Computed values

CsK(NO<sub>3</sub>)<sub>2</sub> (#15) by r²SCAN shifted to the HSE06 gap → n(0) 1.52, ε<sub>∞</sub> 2.30, refractive index n (λ = 589 nm) 1.53, long-wavelength birefringence 0.213, optical birefringence at 589 nm 0.228, Abbe no. 45
InZrSeS (#160) by r2SCAN → width of the hyperbolic frequency range 0.20 eV, mean imaginary dielectric constant ε₂ due to interband transitions at wavelengths of 800 to 2500 nm 16